Computed values

B2 GdCu by r2SCAN -> reflectance at 450 nm 39 %, reflectance at 550 nm 40 %, reflectance at 633 nm 52 %, reflectance at 650 nm 55 %
MgIr2In4 (space group R-3m) by r2SCAN -> nearest-neighbour bond length d(Mg–Ir) 2.61 angstrom, nearest-neighbour bond length d(Ir–In) 2.71 angstrom
Sr3Zn2Ga (space group P4/mmm) by r2SCAN -> ε″ (interband, 3 eV) 3.9, ε″ (interband, 5 eV) 4.7
CaB3O5(OH) (space group Pna21) by r2SCAN -> number of electrons in occupied 1s states per H atom 0.4, hydrogen 1s band centre (filled states only, valence band top at zero) -6.22 eV, number of electrons in occupied 2p states per B atom 1.1, boron 2p band centre (filled states only, valence band top at zero) -5.23 eV, number of electrons in occupied 2p states per O atom 5.0, oxygen 2p band centre (filled states only, valence band top at zero) -2.98 eV
Au6Zn8Ge (space group R-3) by r2SCAN -> ε″ (interband, 0.5 eV) 120, ε″ (interband, 0.75 eV) 56, ε″ (interband, 1 eV) 38, ε″ (interband, 1.25 eV) 34, ε″ (interband, 1.5 eV) 34, ε″ (interband, 2 eV) 20
LaGa2Al6 (space group P4/mmm) by r2SCAN -> mean Bader atomic volume of lanthanum 22.6 Å³, mean Bader atomic volume of gallium 24.9 Å³, mean Bader atomic volume of aluminum 15.6 Å³
C10H14MnO12 (space group C2/c) by r2SCAN+U+rVV10 -> E_hull 245 meV per atom, theoretical density 1.90 g cm⁻³
MnTi3(PO4)6 (space group R3) by r2SCAN+U -> number of electrons in occupied 3d states per Mn atom 4.7, occupied Mn 3d band centre relative to E_F -4.28 eV, number of electrons in occupied 3d states per Ti atom 1.9, occupied Ti 3d band centre relative to E_F -3.96 eV, number of electrons in occupied 3p states per P atom 1.0, occupied P 3p band centre relative to E_F -5.13 eV
Sr8CaP6 (space group R-3) by r2SCAN+rVV10 shifted to the HSE06 gap -> zero-frequency electronic refractive index 2.68, high-frequency dielectric constant ε_∞ 7.20, refractive index n (λ = 589 nm) 3.49, Δn (long-wavelength limit) 0.076, double refraction for 589 nm light 0.538, E_onset (direct absorption, α = 1/μm) 1.83 eV
SrRhAl2 (space group Cmcm) by r2SCAN -> ε″ (interband, 0.5 eV) 64, ε″ (interband, 0.75 eV) 36, ε″ (interband, 1 eV) 26, ε″ (interband, 1.25 eV) 23, ε″ (interband, 1.5 eV) 13, ε″ (interband, 2 eV) 6.7
Li2AgBiBr6 (space group C2) by r2SCAN+rVV10 shifted to the HSE06 gap -> zero-frequency electronic refractive index 2.16, high-frequency dielectric constant ε_∞ 4.66, refractive index n (λ = 589 nm) 2.27, Δn (long-wavelength limit) 0.091, double refraction for 589 nm light 0.126, Abbe number V_d 13
Ca6Ge2ON (space group Fm-3m) by r2SCAN -> electronic density of states at the Fermi level N(E_F) 0.48 per eV per atom
MgPtIn (space group F-43m) by r2SCAN (remark: metallic, and in good metals electrons carry most of the heat) -> Wiedemann–Franz electronic thermal conductivity at 300 K 110 W/m-K, Pugh ratio (K/G) 3.80, v_l 3.78 km/s, shear-wave speed c_s 1.67 km/s, Debye-averaged speed of sound 1.88 km/s, characteristic Debye temperature Θ 203 K, minimum lattice thermal conductivity κ_min 0.52 W/m-K
6H-perovskite Ba3ZrIr2O9, 193Ir Mössbauer resonance by r2SCAN -> δ(Ir) relative to metallic Ir -0.89 mm/s
CeAcVN4 (space group Cmcm) by r2SCAN -> DOS at the Fermi level (SOC included) 0.07 per eV per atom
BaAg2Ga (space group P63/mmc) by r2SCAN -> elastic tensor component C11 87.5 GPa, elastic tensor component C12 38.1 GPa, elastic tensor component C13 21.8 GPa, elastic tensor component C33 68.9 GPa, elastic tensor component C44 10.0 GPa
La2YMgFe (space group P4/mmm) by r2SCAN -> electronic density of states at the Fermi level N(E_F) 1.10 per eV per atom
ScIrAs (space group P-62m) by r2SCAN -> mean net atomic charge of Sc from Bader analysis 1.59 e, mean net atomic charge of Ir from Bader analysis -0.88 e, mean net atomic charge of As from Bader analysis -0.70 e
Zr2Ir2Ga (space group Immm) by r2SCAN -> ω_p 4.23 eV, r.m.s. Fermi speed 4.12 ×10⁵ m/s, ρλ 12.5 ×10⁻¹⁶ Ω m², smallest principal plasma frequency 3.30 eV, largest principal plasma frequency 5.04 eV, ρλ along the most favorable axis 9.65 ×10⁻¹⁶ Ω m²
Pt7Ag4 (space group Cm) by r2SCAN -> number of electrons in occupied 5d states per Pt atom 9.0, occupied Pt 5d band centre relative to E_F -2.91 eV, number of electrons in occupied 4d states per Ag atom 9.8, occupied Ag 4d band centre relative to E_F -4.36 eV
K2HgPaI6 (space group R3) by HSE06 -> calculated E_g^dir 3.18 eV
Ba2CoRuO6 (space group Cm) by r2SCAN+U -> nearest-neighbour bond length d(Co–O) 1.82 angstrom, nearest-neighbour bond length d(Ru–O) 1.89 angstrom, nearest-neighbour bond length d(Ba–O) 2.78 angstrom
Hf2ZrNiPd3As4 (space group Pm) by r2SCAN -> number of electrons in occupied 5d states per Hf atom 3.0, occupied Hf 5d band centre relative to E_F -3.25 eV, number of electrons in occupied 4d states per Zr atom 3.1, occupied Zr 4d band centre relative to E_F -3.07 eV, number of electrons in occupied 3d states per Ni atom 8.9, occupied Ni 3d band centre relative to E_F -2.14 eV
MoFe2GaN (space group P4/mmm) by r2SCAN -> calculated bandgap 0.00 eV
Y3RuGa3Ge2 (space group P-62m) by r2SCAN (remark: metallic, and in good metals electrons carry most of the heat) -> Pugh ratio (K/G) 1.52, v_l 5.09 km/s, shear-wave speed c_s 3.01 km/s, Debye-averaged speed of sound 3.34 km/s, characteristic Debye temperature Θ 368 K, minimum lattice thermal conductivity κ_min 0.85 W/m-K
Zr3P (space group P42/n) by r2SCAN -> shear modulus μ 68.8 GPa, E 175 GPa, ν 0.27, theoretical density 6.41 g cm⁻³, inverse volume compressibility 129 GPa, A_U 0.02
SrAl2H2 (space group P-3m1) by r2SCAN -> L* 71, CIE a* 2, color parameter b* -3, CIELAB chroma C* 4
Ni8RhTe8 (space group Fm-3m) by r2SCAN -> mean net atomic charge of Ni from Bader analysis 0.06 e, mean net atomic charge of Rh from Bader analysis -0.18 e, mean net atomic charge of Te from Bader analysis -0.04 e
B1 yttrium bismuthide by r2SCAN+rVV10 -> ε″ (interband, 0.5 eV) 5.6, ε″ (interband, 0.75 eV) 1.0, ε″ (interband, 1 eV) 7.5, ε″ (interband, 1.25 eV) 16, ε″ (interband, 1.5 eV) 14, ε″ (interband, 2 eV) 13
YNi5 (space group P6/mmm) by r2SCAN -> d_NN(Ni–Ni) 2.40 angstrom, nearest-neighbour bond length d(Y–Ni) 2.80 angstrom
Sr4SiAs4 (space group P-43n) by r2SCAN+rVV10 -> ΔE(VB1–VB2) 0.00 eV
NiCu4Zn15 (space group P4/mmm) by r2SCAN -> nearest-neighbour bond length d(Ni–Zn) 2.60 angstrom, d_NN(Zn–Zn) 2.60 angstrom, nearest-neighbour bond length d(Cu–Zn) 2.64 angstrom